Computed values

According to PET-OMATPES scaled to r2SCAN+rVV10, in a cluster expansion on structures that the potential relaxed and DFT didn't, Cr2SbAsO6 (space group R3) (pair: As Sb) has an order–disorder transition temperature from an MLIP-based cluster expansion scaled to DFT of 462 K, a temperature at which the structure becomes fully disordered in a machine-learning potential's cluster expansion, rescaled to DFT of 480 K, an antisite defect fraction xAS(1000 K) from a DFT-scaled MLFF cluster expansion of 50 % and a DFT-scaled ordering energy (ML potential cluster expansion) of 6 meV atom⁻¹. According to DFT-PBE, V3Se7 (space group C2/m) has a volume per atom of 22.6 Å3/atom. According to DFT-HSE06, Tl4Nb4O13 (space group R3m) has a volumetric mass density of 7.74 g/cc. According to r2SCAN+D4, P3O2F11 (space group P1) has a calculated minimum direct band gap of 6.92 eV. At the r2SCAN+rVV10 level, LiSr2Mg2N3 (space group R-3m) shows a calculated bandgap of 0.34 eV. At the DFT-r2SCAN level, LiGaH4 (space group I-4) shows an enthalpy of formation of -0.14 eV/atom. At the DFT-HSE06 level, Li2PdO2 (space group Immm) shows a calculated minimum direct band gap of 3.79 eV, a volumetric mass density of 4.93 g/cc and an energy relative to competing phases of -96 meV atom⁻¹. Experiment gives it a density of 4.85 g/cm³ (Li2CuO2 type, single crystal, X-ray density, single-crystal X-ray diffraction). At the DFT-r2SCAN level, Rb3Cu4F12 (space group I4mm) shows a volume per atom of 13.7 Å3/atom. At the PBE0 level, La6MgZr6F44 (space group F-43m) shows an enthalpy of formation of -4.09 eV/atom. At the DFT-r2SCAN level, HfGeS (space group I4/mmm) shows a bulk modulus K of 133 GPa. At the DFT-r2SCAN level, Li2MnO2 (space group I4/mmm) shows an enthalpy of formation of -1.62 eV/atom. At the DFT-HSE06 level, LiAlSe2 (space group I-42d) shows a net magnetization of 0.00 μB/atom.